First-principles data

HSE06 predicts that the Ag8Au (100) surface (#139) (8.6 Å film) (remark: doubtful) has an electron work function of 4.0 eV. SCAN predicts that ordered In0.25Al0.75As0.5Sb0.5 (#156) (remark: doubtful: it includes the strain energy of another functional's geometry) has an E_f of -0.3 eV atom⁻¹. PBEsol gives ordered LaIn0.5Ga0.5 (#123) a wavenumber of the lowest-lying optical phonon at the Brillouin zone centre (negative if imaginary) of 76.28 1/cm. Stillinger-Weber (force field) predicts that ordered Zn0.375Cd0.625Se0.125Te0.875 (#25) has a K0 of 49 GPa. LDA predicts that the Ga3RhIr2Mg3 (10-10) surface (#189) (12.6 Å film) (remark: doubtful: it includes the strain energy of another functional's geometry) has a surface energy γ of 1.9 J/m2. r2SCAN gives sulfur incorporated on the chlorine sublattice (S(Cl)) in CsClF2 (#166) (1 in 8) a computed maximum bandgap in the neighbourhood of the Fermi energy of 2.241 eV and a computed occupied-unoccupied gap of 0.000 eV. r²SCAN+rVV10 predicts that a neutral strontium vacancy (V(Sr)) (site 2 of 2) in CoTiSr4O8 (#65) (28-atom cell, from the pure elements) (remark: doubtful: it includes the strain energy of another functional's geometry) has a formation energy of 8.9 eV. r2SCAN gives scandium incorporated on the lutetium sublattice (Sc(Lu)) in RuLuNaH6 (#216) (1 in 4) an a of 6.848 Å, an average bond length at the dopant site (12 nearest neighbors) of 2.391 Å and a relative change in mean atomic volume of -1.666 %. PBEsol gives titanium incorporated on the molybdenum sublattice (Ti(Mo)) in Ni2CoMoSi5 (#119) (1 in 5) an average DOS within approximately ±0.4 eV of the Fermi level of 0.419 states/eV per atom. v2-sregTM gives NbZr3Hf (#2) an average DOS within approximately ±0.2 eV of the Fermi level of 1.255 states/eV per atom. PBEsol+DMFT gives a neutral nickel-on-magnesium antisite defect (Ni(Mg)) in Ni9MgSb2 (#123) (48-atom cell) a largest long-lived d-shell local moment in the paramagnetic state of 0.425 μB and a largest instantaneous d-shell moment m_inst of 1.049 μB. rev-vdW-DF2 predicts that the CuMoTi2 (110) surface (#225) (6.5 Å film) has an electron work function of 4.5 eV.